TaRuNiZn in No. 216 by OFR2 -> mean density of states in a window of roughly ±0.2 eV centred on E_F 0.730 states/eV per atom, Fermi-surface average of v_F 3.427 10⁵ m/s
Fe6PbSi in No. 123 by LDA -> magnetic moment per atom 1.36 μB per atom
MgLaZnIn2 in I-4m2 by HSE06 -> mean density of states in a window of roughly ±0.2 eV centred on E_F 0.228 states/eV per atom
tetragonal lead(II) titanate, +2% uniaxial strain along [100], other dimensions held by mBEEF -> E_strain 2.501 meV per atom, tension-positive uniaxial stress 3.326 GPa